| crystal | space group | case | method | result | experiment |
|---|---|---|---|---|---|
| orthorhombic BN | Fmm2 | two-dimensional (2D) nanosheet, 3-layer slab | DFT (PBE) | electron affinity 1.87 eV | BN (cubic, F-43m): electron affinity = -0.3 eV |
| cubic AlAs | - | (110)-oriented surface, slab thickness = 10.1 Å | DFT (r2SCAN) | ionization potential 5.62 eV | AlAs (F-43m): ionisation energy = 6 eV |